Formula, Space group, System, Theory, Remark, Result
SnSi2O6, C222, biaxially strained by +1.5% in the (001) plane, GGA-PBEsol, -, maximum first-shell bond length around oxygen 1.633 Å; out-of-plane strain ε⊥ for the (001) orientation -2.067 %
SrCsI3, P1, -, PET-OMat-S (machine-learned potential), -, mean atomic volume 55.2 A^3/atom
hexagonal Rb3Sb, P63/mmc, uniaxial strain ∥ [1-100]: -3%, revPBE+D3, -, mean atomic volume 50.9 A^3/atom
ordered Hg0.5Zn0.5Te, P3m1, -, PBE0, -, calculated Eg^dir 1.435 eV
RuIr2CoSi4, Pm, at p = 6 GPa, GGA-PBEsol, -, total magnetic moment per atom 0.03 μB/atom
TiNbCN, R3m, -, GGA-PBEsol, -, density 6.787 g/cc; mean nearest-neighbour distance 2.147 Å; a-axis lattice constant 3.061 Å; c-axis lattice parameter 15.09 Å; Ti-site bond length averaged over the 6 nearest neighbours 2.146 Å
Y2Se3, -, ultrathin sheet, PET-OMat-S+D3(BJ) (machine-learned potential), -, in-plane ⟨Y2D⟩ 67.01 N/m
SnHgLa2O6, P4/mmm, -, GGA-PBEsol, doubtful, "near-Fermi-level density of states (DOS, window half-width ≈ 0.2 eV) 0.260 states/eV per atom"